## tetragonal HfZr$_{3}$In$_{4}$N$_{8}$ [#107]
PET-MAD-S 1.6 (machine-learned potential) results
volume: 12.4 Å³ per atom